Calculated properties

Task: estimate the HISS result for CaRu2Zn2B [P4/mmm].
Answer: theoretical band gap 0.00 eV

Task: estimate the DD-r2SCANH result for BaZnTe2O7 [Ama2].
Answer: theoretical band gap 4.74 eV

Q: What does GGA-PBEsol give for ScY3Ag2 [P4/mmm] (on the lattice of LaY3Ag2)?
A: The theoretical band gap is 0.00 eV.

Q: What does HSE give for Rb2InBiI6 [R3] (at 1 GPa)?
A: The theoretical band gap is 1.28 eV.

In experiments on AgGaO2 (R-3m), the band gap is 2.38 eV (α, delafossite).
Q: What does PBEsol+D3(BJ) give for alpha-silver gallium oxide [R-3m]?
A: The theoretical band gap is 0.61 eV.

Q: What does DSH give for Ga2AlAs3 [P3m1]?
A: The theoretical band gap is 1.74 eV.

Measurements on Al0.25Ga0.75N (alloy) find an optical gap of 4.2 eV (film, nanostructure, 10 K, approximate absorption edge, waveguide layer in GaN quantum dot heterostructure, photoluminescence excitation).
Q: What does HSE give for Ga3AlN4 [P-43m] ((001)-plane biaxial strain: +0.8%)?
A: The theoretical band gap is 3.53 eV.

Q: What does MS0 give for SrZn2GaSi [I4mm]?
A: The theoretical band gap is 0.00 eV.